1. CoCrO2(OH)2 in Pmc21: r2SCAN+U+rVV10 density 4.41 g cm⁻³
2. NbGeSb in P4/nmm, No. 129: r2SCAN+rVV10 heat of formation -0.41 eV/atom
3. MgMnFeAs2 in P-4m2, No. 115: r²SCAN density 4.55 g cm⁻³, formation energy with respect to competing phases 101 meV per atom, cohesive energy of the solid 3.43 eV/atom
4. ZnFeO3 in R3: r2SCAN+U mean atomic volume 9.8 A^3/atom